Si(111):H with one H per top Si, etch step I(g) → I (on its neighbour Si), with the surface's Si-Si parted (the first reaction of I• near the Si-Si back bond of (*Si)SiI3; once the site has reacted with 2 HI), in-plane supercell area: 1.15 nm2
functional: r2SCAN+rVV10
remark: its electronic state is in doubt; the saddle may be that of another motion
Si-I distance at the transition state (a bond that the reaction forms): 3.54 Å
lower bound on the transition state's imaginary frequency: 29 cm-1